GGA-PBEsol run on a single Mg adatom at an A step (with a square microfacet) of Rh(111) finished: shortest distance to an Rh atom at the bottom of the step = 2.66 angstrom, Bader charge at the foot of the step = 1.38 e, magnitude of the Hirshfeld spin moment at the step's foot = 0.00 μ_B